Calculations on HfZr3O2 (C2/m) with r2SCAN yield an avg. distance from Zr to its 3 NNs of 2.294 angstrom and an avg. distance from Hf to its 3 NNs of 2.268 angstrom.